DFT results

r²SCAN+rVV10 gives LiTi3Se6 (P-3m1) a Ti-3d N(EF) per eV per Ti atom of 1.22 and a Se-4p N(EF) per eV per Se atom of 0.10. r2SCAN meta-GGA gives FeAl5 (Pmma) a Fe-3d N(EF) per eV per Fe atom of 0.63 and an Al-3p N(EF) per eV per Al atom of 0.17.